DFT results

GaAlGe2Si4Te2 (R3m) by r2SCANh -> magnetization M 0.00 μB/atom
Cs3KRe2N6 (C2/m) by r2SCAN -> formation energy from the elements -0.48 eV atom⁻¹
AgAlSi2As4 (I-42m), (100) surface by r2SCAN (remark: may be polar) -> surface formation energy 0.79 J m-2
Li3Bi3Te2O12 (Ia-3d) by r2SCAN -> volume 12.4 Å³ per atom
ZnGa2GeN4 (I-42m) by r2SCAN -> formation energy from the elements -0.47 eV atom⁻¹
trigonal gold(I) chloride (P3₂21) by r2SCAN+D4 -> density ρ 7.23 g/cm3, ΔE vs. competing phases 89 meV per atom; vs expt.: AuCl (orthorhombic): density = 7.6 g/cm³ (298 K)
NbV5Si2 (P-4m2) by r2SCAN -> formation energy from the elements -0.46 eV atom⁻¹
rhombohedral BeAlAsTe (R3m) by r2SCAN -> magnetization M 0.00 μB/atom